{"formula": "NbFeRu2", "sg": "Fm-3m", "xc": "DFT (r2SCAN)", "reflectance (450 nm) [%]": 62, "reflectance (550 nm) [%]": 54, "reflectance (633 nm) [%]": 53, "reflectance (650 nm) [%]": 54}
{"formula": "YPt4Ag", "sg": "F-43m", "xc": "DFT (r2SCAN)", "reflectance (450 nm) [%]": 62, "reflectance (550 nm) [%]": 55, "reflectance (633 nm) [%]": 55, "reflectance (650 nm) [%]": 56}
{"formula": "CaSc5Au6", "sg": "Immm", "xc": "DFT (r2SCAN)", "reflectance (450 nm) [%]": 30, "reflectance (550 nm) [%]": 35, "reflectance (633 nm) [%]": 51, "reflectance (650 nm) [%]": 53}
{"formula": "Hf4Rh5Pt", "sg": "C2/m", "xc": "DFT (r2SCAN)", "reflectance (450 nm) [%]": 46, "reflectance (550 nm) [%]": 51, "reflectance (633 nm) [%]": 52, "reflectance (650 nm) [%]": 52}
{"formula": "Ta3VRu2", "sg": "P4/mmm", "xc": "DFT (r2SCAN)", "reflectance (450 nm) [%]": 54, "reflectance (550 nm) [%]": 56, "reflectance (633 nm) [%]": 57, "reflectance (650 nm) [%]": 57}
{"formula": "La5Se5S", "sg": "C2/m", "xc": "r²SCAN+rVV10", "reflectance (450 nm) [%]": 15, "reflectance (550 nm) [%]": 16, "reflectance (633 nm) [%]": 9, "reflectance (650 nm) [%]": 8}
{"formula": "LaCu2In2", "sg": "C2/m", "xc": "DFT (r2SCAN)", "reflectance (450 nm) [%]": 49, "reflectance (550 nm) [%]": 57, "reflectance (633 nm) [%]": 57, "reflectance (650 nm) [%]": 57}
{"formula": "CaScPt2Ga", "sg": "I-4m2", "xc": "DFT (r2SCAN)", "reflectance (450 nm) [%]": 35, "reflectance (550 nm) [%]": 39, "reflectance (633 nm) [%]": 42, "reflectance (650 nm) [%]": 43}
{"formula": "Y3Mg3IrCuGa", "sg": "P-6", "xc": "DFT (r2SCAN)", "reflectance (450 nm) [%]": 57, "reflectance (550 nm) [%]": 62, "reflectance (633 nm) [%]": 59, "reflectance (650 nm) [%]": 58}
{"formula": "Li5Hg4Pb", "sg": "P4/mmm", "xc": "DFT (r2SCAN)", "reflectance (450 nm) [%]": 82, "reflectance (550 nm) [%]": 77, "reflectance (633 nm) [%]": 79, "reflectance (650 nm) [%]": 80}
{"formula": "Ca2Cu4GeSi", "sg": "P-3m1", "xc": "DFT (r2SCAN)", "reflectance (450 nm) [%]": 40, "reflectance (550 nm) [%]": 51, "reflectance (633 nm) [%]": 61, "reflectance (650 nm) [%]": 63}
{"formula": "Mg2Rh5CuSi2", "sg": "P4/mbm", "xc": "DFT (r2SCAN)", "reflectance (450 nm) [%]": 46, "reflectance (550 nm) [%]": 49, "reflectance (633 nm) [%]": 52, "reflectance (650 nm) [%]": 54}
{"formula": "Mo4GaSnC2", "sg": "P-6m2", "xc": "DFT (r2SCAN)", "reflectance (450 nm) [%]": 48, "reflectance (550 nm) [%]": 46, "reflectance (633 nm) [%]": 61, "reflectance (650 nm) [%]": 63}
{"formula": "B2 NiGa", "sg": "Pm-3m", "xc": "DFT (r2SCAN)", "reflectance (450 nm) [%]": 46, "reflectance (550 nm) [%]": 44, "reflectance (633 nm) [%]": 38, "reflectance (650 nm) [%]": 38}
{"formula": "Sr3Ag4Sn4", "sg": "Immm", "xc": "DFT (r2SCAN)", "reflectance (450 nm) [%]": 44, "reflectance (550 nm) [%]": 48, "reflectance (633 nm) [%]": 58, "reflectance (650 nm) [%]": 57}
{"formula": "La3NiPt2Sn3", "sg": "P-62m", "xc": "DFT (r2SCAN)", "reflectance (450 nm) [%]": 48, "reflectance (550 nm) [%]": 48, "reflectance (633 nm) [%]": 53, "reflectance (650 nm) [%]": 53}